Simulation summary

Calculations on TaPt2Ni (I4/mmm, #139) ([001] axis strained uniaxially by +3%) with DFT (r2SCAN) yield a calculated band gap of 0.00 eV.

With MACE-MPA-0 (machine-learned potential), we obtain for HfZrPt12In2 (I4/mmm) a shear modulus (Hill average) of 78.71 GPa, a Young's modulus (Hill average) of 210.1 GPa, an elastic constant C11 of 335.4 GPa, an elastic constant C12 of 133.5 GPa, an elastic constant C13 of 169.8 GPa and an elastic constant C33 of 288.1 GPa.

Calculations on Sc2Ni4AlSi3 (P-4m2) (+2.25% shear strain between [110] and [001]) with MS-PBEl yield a density of states within about 0.2 eV of the Fermi level of 0.555 states/eV per atom.

Calculations on Cs2HfClBr5 (I4mm, #107) with DFT-PBEsol yield a volume of 34.3 Å³ per atom.